Computed values

Crystal, Space group, Case, Method, Result, measured
MnPdAl₂, #139, -, DFT-r2SCAN, calculated density 6.32 g/cc; energy relative to the most stable decomposition products 84 meV/atom; cohesive energy of the solid 4.17 eV/atom; density of states at the Fermi level 0.49 per eV per atom, -
Ca₄NiO₅, #164, -, r²SCAN+U, cell volume per atom 12.7 Å³/atom, -
ZnGa₂Se₄, #112, "light: 520, lifetime: 1, gap: HSE06, bands: semilocal", "HSE06, with r²SCAN's spin-orbit correction", computed bandgap of the PV cell absorber 2.16 eV, "ZnGa2Se4 (phase not stated): band gap = 2.2 eV (298 K, approximate)"
Al₂RuVO₆, #146, -, r²SCAN+U, computed minimum direct energy gap 0.68 eV, -